| Formula | System | Functional | QB(Cs) [e] | Hirshfeld magnetic moment of Cs [μ_B] | net spin magnetization [μ_B] | Distance of closest approach between Cs and S atoms [angstrom] |
|---|---|---|---|---|---|---|
| lone cesium adatom on suspended monolayer 1H-TaS2 with one oxygen dopant replacing an S atom of the upper face | relaxed adsorption configuration, approached from below | rev-vdW-DF2 | 0.89 | 0.00 | 0.0 | 3.31 |